[r2SCAN] Ba1 O8 P2 Th1 (space group C2/c), at 300 kelvin: κph ∥ a = 1.1 W/(m·K), lattice thermal conductivity along [010] = 1.7 W/(m·K), lattice part of the thermal conductivity along c = 1.4 W/(m·K)